Simulation summary

DFT (r2SCAN) predicts that BaAl2Ge2 (Pnma) has a real permittivity ε′ at 633 nm of 29 and an imaginary part of the dielectric function at 633 nm of 16. DFT (r2SCAN) gives Sc$_{4}$Ga$_{2}$Al$_{5}$ (No. 10) a real permittivity ε′ at 633 nm of 2.7 and an imaginary part of the dielectric function at 633 nm of 20. DFT (r2SCAN) gives Ag$_{2}$Sb (No. 12) a real permittivity ε′ at 633 nm of -8.2 and an imaginary part of the dielectric function at 633 nm of 19. DFT (r2SCAN) gives Mg$_{2}$Zr$_{2}$Zn (No. 139) a real permittivity ε′ at 633 nm of -2.6 and an imaginary part of the dielectric function at 633 nm of 20. DFT (r2SCAN) gives YNi$_{4}$Rh (No. 65) a real permittivity ε′ at 633 nm of -7.8 and an imaginary part of the dielectric function at 633 nm of 24. DFT (r2SCAN) predicts that CaNi$_{4}$In (No. 216) has a real permittivity ε′ at 633 nm of -13 and an imaginary part of the dielectric function at 633 nm of 14. DFT (r2SCAN) gives Zr6Rh16Si7 (Fm-3m) a real permittivity ε′ at 633 nm of 1.6 and an imaginary part of the dielectric function at 633 nm of 25. DFT (r2SCAN) gives Y$_{6}$PtS$_{5}$ (No. 12) a real permittivity ε′ at 633 nm of -5.9 and an imaginary part of the dielectric function at 633 nm of 11. DFT (r2SCAN) gives Hf$_{6}$CO (No. 163) a real permittivity ε′ at 633 nm of 4.8 and an imaginary part of the dielectric function at 633 nm of 18. DFT (r2SCAN) gives PdAs$_{4}$ (No. 14) a real permittivity ε′ at 633 nm of 6.5 and an imaginary part of the dielectric function at 633 nm of 13. DFT (r2SCAN) gives Sr$_{4}$In$_{3}$Ga (No. 25) a real permittivity ε′ at 633 nm of -4.8 and an imaginary part of the dielectric function at 633 nm of 16. DFT (r2SCAN) predicts that Pt5AgZn6 (Cmmm) has a real permittivity ε′ at 633 nm of -6.9 and an imaginary part of the dielectric function at 633 nm of 12. DFT (r2SCAN) predicts that Y$_{3}$Rh$_{4}$Ge$_{4}$ (No. 71) has a real permittivity ε′ at 633 nm of -4.4 and an imaginary part of the dielectric function at 633 nm of 15. r²SCAN+rVV10 predicts that Bi4As3S (Pm) has a real permittivity ε′ at 633 nm of -13 and an imaginary part of the dielectric function at 633 nm of 55. r²SCAN+rVV10 predicts that ZrAt$_{2}$Cl (No. 63) has a real permittivity ε′ at 633 nm of 5.4 and an imaginary part of the dielectric function at 633 nm of 0.46. DFT (r2SCAN) gives BaGa$_{2}$Al$_{2}$ (No. 139) a real permittivity ε′ at 633 nm of -1.4 and an imaginary part of the dielectric function at 633 nm of 26. DFT (r2SCAN) gives Sc4CoNi2Rh (R-3m) a real permittivity ε′ at 633 nm of -1.4 and an imaginary part of the dielectric function at 633 nm of 10. DFT (r2SCAN) predicts that Pd4Pt (R-3m) has a real permittivity ε′ at 633 nm of -19 and an imaginary part of the dielectric function at 633 nm of 19. DFT (r2SCAN) gives Y$_{2}$RuZn (No. 123) a real permittivity ε′ at 633 nm of 0.04 and an imaginary part of the dielectric function at 633 nm of 18. DFT (r2SCAN) gives CoPt (No. 141) a real permittivity ε′ at 633 nm of -10 and an imaginary part of the dielectric function at 633 nm of 29. DFT (r2SCAN) predicts that NbPd$_{5}$Zn$_{4}$ (No. 123) has a real permittivity ε′ at 633 nm of -9.5 and an imaginary part of the dielectric function at 633 nm of 15. DFT (r2SCAN) predicts that NbRuRhGa (I-4m2) has a real permittivity ε′ at 633 nm of 20 and an imaginary part of the dielectric function at 633 nm of 26. DFT (r2SCAN) predicts that MgIn$_{4}$Bi (No. 63) has a real permittivity ε′ at 633 nm of -32 and an imaginary part of the dielectric function at 633 nm of 24. DFT (r2SCAN) gives Y$_{4}$Cu$_{3}$In (No. 166) a real permittivity ε′ at 633 nm of -0.46 and an imaginary part of the dielectric function at 633 nm of 11. r²SCAN+rVV10 predicts that BaPd2Sb2 (I4/mmm) has a real permittivity ε′ at 633 nm of -0.22 and an imaginary part of the dielectric function at 633 nm of 13. DFT (r2SCAN) predicts that C1b MnPtSn has a real permittivity ε′ at 633 nm of -0.43 and an imaginary part of the dielectric function at 633 nm of 3.9. DFT (r2SCAN) predicts that Th$_{2}$In (No. 140) has a real permittivity ε′ at 633 nm of -13 and an imaginary part of the dielectric function at 633 nm of 27. DFT (r2SCAN) predicts that Cu$_{3}$Au$_{4}$Al$_{2}$ (No. 12) has a real permittivity ε′ at 633 nm of -11 and an imaginary part of the dielectric function at 633 nm of 8.5. DFT (r2SCAN) gives ScNi2Zn (Fm-3m) a real permittivity ε′ at 633 nm of -4.1 and an imaginary part of the dielectric function at 633 nm of 13. DFT (r2SCAN) gives HfPdAl$_{2}$ (No. 63) a real permittivity ε′ at 633 nm of 0.93 and an imaginary part of the dielectric function at 633 nm of 24. DFT (r2SCAN) gives Sc$_{5}$Ru$_{4}$Pd (No. 123) a real permittivity ε′ at 633 nm of 2.1 and an imaginary part of the dielectric function at 633 nm of 11. DFT (r2SCAN) gives Ti$_{4}$InAsN$_{2}$ (No. 187) a real permittivity ε′ at 633 nm of 1.1 and an imaginary part of the dielectric function at 633 nm of 21.